At the r²SCAN+rVV10 level, a neutral S atom on Si's site in clean Si(001)-2x1 (cell cross-section 2.36 nm² parallel to the surface) (remark: this method missed its lab check; includes a rearrangement of the surface; the reference's carrier lies at the surface, so it depends on that one's depth) shows an E_seg(9→4), site below a dimer row, negative = favourable of -1.85 eV.